First-principles data

Formula, Symmetry, Functional, Remark, Excess enthalpy over a mechanical mixture of Cmcm Hf3Co2Si3 and Cmcm Hf3Ni2Si3 [meV atom⁻¹]
Hf6Co3NiSi6, Cm, LDA, doubtful: it includes the strain energy of another functional's geometry, 1.257
Hf3CoNiSi3, "Cmc2_1, #36", optB88-vdW, doubtful: it includes the strain energy of another functional's geometry, 1.579